Computed values

BaDyS2 (Fd-3m) was studied in DFT (PBEsol) (remark: 4f moments left out), where its magnetic moment per atom equals 0.0 μB/atom. cubic cesium lead bromide was studied in r2SCAN+rVV10, where its magnetic moment per atom equals 0.0 μB/atom. CsI$_{3}$Cl$_{2}$ (Amm2) was studied in r2SCAN+rVV10, where its magnetic moment per atom equals 0.0 μB/atom. mercury(II) chloride (R-3m) was studied in r2SCAN+D4, where its magnetic moment per atom equals 0.0 μB/atom. Within DFT (r2SCAN), Zr$_{2}$RhH (I4/mcm) is found to have a magnetic moment per atom of 0.0 μB/atom. Within DFT (r2SCAN), B2 YCd (Pm-3m) is found to have a magnetic moment per atom of 0.0 μB/atom. Within r2SCAN+rVV10, HgZrTe (P4/nmm) is found to have a magnetic moment per atom of 0.0 μB/atom. Within DFT (r2SCAN), ThHg$_{6}$ (P4/mmm) is found to have a magnetic moment per atom of 0.0 μB/atom. LiBi$_{2}$Sb (P4/mmm) was studied in r2SCAN+rVV10, where its magnetic moment per atom equals 0.0 μB/atom. Within r2SCAN+rVV10, Li2PtN2 (P-3m1) is found to have a magnetic moment per atom of 0.0 μB/atom. indium disilicate (C2/m) was studied in DFT (r2SCAN), where its magnetic moment per atom equals 0.0 μB/atom. BaCu$_{2}$P$_{2}$ (I4/mmm) was studied in rev-vdW-DF2, where its magnetic moment per atom equals 0.0 μB/atom.